First-principles data

Crystal; Space group; System; Theory; Result
RhPt2Zn; -; (100) film, ~8 Å slab cut parallel to {110} of the tetragonal parent structure, with Ni occupying the outermost Pt sites; LDA; workfunction 5.0 eV
monoclinic ordered LaP0.8Sb0.2; C2/m; (100) face, d_slab = 12.4 Å; OFR2; density of states N(E) averaged over approximately E_F ± 0.2 eV 0.226 states/eV per atom
orthorhombic Ta4ReMo2Ir; Pmmm; -; LDA; cell volume per atom 16 Å³ per atom
monoclinic TlAu3O6; C2/m; -; rVV10; "harmonic mean of the directional hole effective masses 1.349 m_0; isotropic shear modulus μ (Hill approximation) 28.52 GPa; modulus of elasticity (Hill average) 76.25 GPa; Hill-averaged Poisson ratio 0.337"
Ca2LaInSe2S2; P2/m; -; PBEsol; "aggregate shear-wave velocity V_S 2.329 km/s; elastic-constant Debye temperature T_D 261.3 K"
orthorhombic SrYAgSSe2; Cmcm; (110) face, d_slab = 7.8 Å; HSE03; electron affinity χ 2.9 eV
gamma-copper molybdate; -; lithium-for-copper substitution (Li_Cu) (site 1 of 3), site fraction 1/6; PBEsol; "M_tot per cell 2 μB; largest on-site spin moment 0.574 μB"
tetragonal CrIr2Rh; I-4m2; (100) face, d_slab = 5.6 Å; r²SCAN; surface energy γ 2.8 J/m²
hexagonal U2Co3Si; P63/mmc; -; r²SCAN; "density of states N(E) averaged over approximately E_F ± 0.4 eV 0.933 states/eV per atom; spin polarization near the Fermi level 22.87 %; largest on-site spin moment 1.128 μB"
hexagonal Ta4Cu3; P6/mmm; -; HSE06; "C33 376.6 GPa; C44 67.66 GPa; Hill-averaged Poisson ratio 0.301; longitudinal acoustic velocity (polycrystalline average) 4.667 km/s; aggregate shear-wave velocity V_S 2.490 km/s; elastic-constant Debye temperature T_D 333.4 K"
ZnIn2GeN4; I-42m; Au substituting for Zn, 1 in 4; HSE06; "calculated largest E_g near the Fermi energy 0.372 eV; calculated HOMO-LUMO gap 0.000 eV"
WMo2CrN4; P-6m2; -; HSE06; density of states N(E) averaged over approximately E_F ± 0.2 eV 0.380 states/eV per atom